First-principles data

Task: estimate the transition-state theory on HSE06-D3(BJ)//r2SCAN+rVV10 (no better than guessing on published processes) result for the initial uptake of SiH3Cl with no inhibitor on bare Si0.5Ge0.5(100), with buckled dimers (p(2×2)) versus amorphous SiO2 with 4.1 OH per nm² (precursor at 10 Pa) (remark: r2SCAN+rVV10 missed its lab check on sticking probabilities; first steps on ideal surfaces, not a film's selectivity; one patch of a glass that a learned potential made; the limits are for a further step that takes 1 s or no time; the slab has a lower form; this approach missed its lab check on selectivity; uptake on bare SiGe may be too low).
Answer: low end of the range for log10 of the rate of uptake on bare SiGe normalised to that on SiO2 at 400 °C 6.2, low end of the range for log10 of the rate of uptake on bare SiGe normalised to that on SiO2 at 500 °C 4.1, low end of the range for log10 of the rate of uptake on bare SiGe normalised to that on SiO2 at 600 °C 2.3, upper limit of log10 uptake-rate selectivity for bare SiGe over SiO2 at 400 °C 8.1, upper limit of log10 uptake-rate selectivity for bare SiGe over SiO2 at 500 °C 7.5 and upper limit of log10 uptake-rate selectivity for bare SiGe over SiO2 at 600 °C 7.0